Q: What does r2SCAN meta-GGA give for Pt5Ti4Mg (space group P4/mmm, No. 123)?
A: The volume dependence of the magnetic moment, ∂ln m/∂ln V is 0.54 and the K is 189 GPa.

Q: What does r2SCAN meta-GGA give for Zn3NiNb2 (space group P63/mmc, No. 194)?
A: The volume dependence of the magnetic moment, ∂ln m/∂ln V is 2.74 and the K is 168 GPa.

Q: What does r2SCAN meta-GGA give for CuMgSc4 (space group P4/mmm, No. 123)?
A: The volume dependence of the magnetic moment, ∂ln m/∂ln V is -0.20 and the K is 59.5 GPa.

Task: estimate the r2SCAN meta-GGA result for CaBa3 (space group P2/m, No. 10).
Answer: volume dependence of the magnetic moment, ∂ln m/∂ln V 0.47 and K 9.7 GPa

Task: estimate the r2SCAN meta-GGA result for Sn3CaBa4O12 (space group Im-3m, No. 229).
Answer: volume dependence of the magnetic moment, ∂ln m/∂ln V 0.23 and K 123 GPa

Task: estimate the r2SCAN meta-GGA result for Cu9Mn3Pr2As7 (space group P-6, No. 174) (remark: 4f moments left out).
Answer: volume dependence of the magnetic moment, ∂ln m/∂ln V 0.33 and K 102 GPa

Task: estimate the r2SCAN meta-GGA result for IrScBi2O8 (space group Cmmm, No. 65).
Answer: volume dependence of the magnetic moment, ∂ln m/∂ln V 2.96 and K 131 GPa

Task: estimate the r2SCAN+rVV10 result for LaY2Sb2 (space group P4/mbm).
Answer: volume dependence of the magnetic moment, ∂ln m/∂ln V 1.15 and K 62.5 GPa

Q: What does r2SCAN meta-GGA give for Os7Lu4Ge6 (space group Im-3m, No. 229)?
A: The volume dependence of the magnetic moment, ∂ln m/∂ln V is 12.5 and the K is 189 GPa.

Task: estimate the r2SCAN meta-GGA result for CeRh3B2 (space group P6/mmm).
Answer: volume dependence of the magnetic moment, ∂ln m/∂ln V 0.81 and K 220 GPa

Q: What does r2SCAN meta-GGA give for Bi3Sc5S (space group P63/mcm, No. 193)?
A: The volume dependence of the magnetic moment, ∂ln m/∂ln V is 3.94 and the K is 74.6 GPa.

Task: estimate the r2SCAN meta-GGA result for CoRu2Ga3 (space group P4/mmm).
Answer: volume dependence of the magnetic moment, ∂ln m/∂ln V 5.42 and K 199 GPa

Task: estimate the r2SCAN+rVV10 result for InCaSr2N (space group P4/mmm, No. 123).
Answer: volume dependence of the magnetic moment, ∂ln m/∂ln V 0.06 and K 45.4 GPa

Task: estimate the r2SCAN+rVV10 result for Sr5Ba2Sb3O2 (space group I4/mmm, No. 139).
Answer: volume dependence of the magnetic moment, ∂ln m/∂ln V 11.3 and K 41.8 GPa

Task: estimate the r2SCAN meta-GGA result for ZnY2Ge2 (space group C2/m, No. 12).
Answer: volume dependence of the magnetic moment, ∂ln m/∂ln V 0.76 and K 82.1 GPa

Task: estimate the r2SCAN meta-GGA result for PtMn4Nb (space group F-43m, No. 216).
Answer: volume dependence of the magnetic moment, ∂ln m/∂ln V 1.80 and K 102 GPa